## Si-I, nitrogen substitutional complexed with a tin substitutional (N<sub>Si</sub>–Sn<sub>Si</sub>), charge 0, spin 1/2, about C3v symmetry, nucleus: Si with 3 Si at 2.33 to 2.34 Å and 1 Sn at 2.54 Å, 2.54 Å from the atom with the most spin, mean of 3 alike
DD-PBE0 on HSE06 geometries results
net spin on the atom (in its Voronoi cell): 0.041 electrons